DFT results

Q: What does HSE06 ΔSCF on r2SCAN+rVV10 geometries give for an N atom (bonded to 2 H and C, and to Si of the surface) of intact adsorbed aniline on dried amorphous SiO2 substrate with exposed, strained silicon sites and 1.4 × 10¹⁴ free OH groups per cm² (surface concentration Γ = 0.69 nm⁻²) (remark: its lab check passed, but had no case like this; one small patch, and a learned potential made the glass; the surface is metastable, as it has a lower form)?
A: The N 1s BE (vs. E_vac of the adsorbate-free surface, one-point calibration to experiment) is 407.69 eV.

Task: estimate the r2SCAN ΔSCF on r2SCAN+rVV10 geometries result for an N atom (in C9H24HfN3O3; bonded to 2 C and Hf, and to Hf of the surface; one of 2 alike) of the adsorbed product of the step O-Hf(NEtMe)3* + O3 → O-Hf(NEtMe)2(NMeCHMe-OOOH)* (earlier: Hf(NEtMe)4 binds at O-H and loses NEtMe as HNEtMe) on monoclinic HfO2(-111) hydroxylated to 2.3 bridged and 2.3 terminal OH groups/nm² (surface concentration Γ = 0.76 nm⁻²) (remark: its lab check passed, but had no case like this; the product may have lower forms).
Answer: N 1s BE (vs. E_vac of the adsorbate-free surface, one-point calibration to experiment) 403.21 eV

Q: What does HSE06 ΔSCF on r2SCAN+rVV10 geometries give for an N atom (in C8H25HfN4; bonded to 2 C and Hf; one of 3 alike) of reacted Hf(NMe2)4 (turned into C8H25HfN4 (with H from the slab, on O)) on β-Si3N4(0001) with 6.0 OH and 6.0 NH per nm² (coverage 0.67 per nm²) (remark: its lab check passed, but had no case like this; the surface is metastable, as it has a lower form; other products may be lower)?
A: The N 1s BE (vs. E_vac of the adsorbate-free surface, one-point calibration to experiment) is 402.89 eV and the N 1s binding energy shift relative to the substrate peak is -0.01 eV.